r2SCAN predicts that orthorhombic intermetallic LiHgCd2 in No. 63 has a heat of formation of -0.21 eV/atom. r2SCAN predicts that orthorhombic actinium technetium ruthenium germanide AcTc2Ru2Ge2 in No. 65 has a heat of formation of -0.49 eV/atom. r2SCAN predicts that trigonal KNaGeF6 in No. 149 has a heat of formation of -2.95 eV/atom. r2SCAN predicts that Li2AlSi2 in I41/amd has a heat of formation of 0.01 eV/atom. r2SCAN+rVV10 gives orthorhombic strontium copper scandium telluride SrCuScTe3 in No. 63 a heat of formation of -1.31 eV/atom. r2SCAN+rVV10 predicts that orthorhombic Ag2HgSeBr2 in No. 36 has a heat of formation of -0.36 eV/atom. r2SCAN+rVV10 gives BaSrAs2 in P-62m a heat of formation of -1.30 eV/atom. r2SCAN predicts that hexagonal intermetallic LaMgZn in No. 189 has a heat of formation of -0.28 eV/atom. r2SCAN gives Li3Sn in P63/mmc a heat of formation of -0.33 eV/atom. r2SCAN gives orthorhombic lutetium nickel iridium boride Lu3Ni2Ir4B3 in No. 21 a heat of formation of -0.72 eV/atom. r2SCAN predicts that BaAg4Sb2 in R-3m has a heat of formation of -0.39 eV/atom. r2SCAN+rVV10 gives cubic cesium bismuth bromide Cs2BiBr6 in No. 225 a heat of formation of -1.32 eV/atom. r2SCAN predicts that Li8B18O in P-3m1 has a heat of formation of -0.43 eV/atom. r2SCAN predicts that hexagonal indium niobium telluride InNbTe2 in No. 194 has a heat of formation of -0.40 eV/atom. r2SCAN+rVV10 predicts that Tl2SnAs2Se6 in P-3 has a heat of formation of -0.34 eV/atom. r2SCAN gives TaTc2Be in Fm-3m a heat of formation of -0.09 eV/atom. r2SCAN+U gives Ni2CoMnO6 in R3 a heat of formation of -1.34 eV/atom. r2SCAN+rVV10 predicts that tetragonal thallium gold bromide TlAuBr4 in No. 140 has a heat of formation of -0.44 eV/atom. In experiments on Tl2WO4 (phase not stated), the formation enthalpy is -1159 kJ/mol (298 K). r2SCAN gives trigonal thallous tungstate (Tl2WO4) in No. 164 a heat of formation of -1.75 eV/atom. In the lab, CaB4O7 (P21/c) shows a formation enthalpy of -798.8 kcal/mol, or -2.887 eV/atom (single crystal, 298 K). r2SCAN+rVV10 gives CaB4O7 in R-3 a heat of formation of -2.78 eV/atom. r2SCAN predicts that rhombohedral Li2PbTeO6 in No. 146 has a heat of formation of -1.46 eV/atom. r2SCAN+rVV10 gives tetragonal PdTeBr in No. 131 a heat of formation of -0.44 eV/atom. r2SCAN+rVV10 predicts that tetragonal cesium gold sulfide CsAuS2 in No. 127 has a heat of formation of -0.71 eV/atom. r2SCAN+rVV10 gives rhombohedral cesium rubidium silver arsenide CsRb2Ag3As2 in No. 166 a heat of formation of -0.44 eV/atom.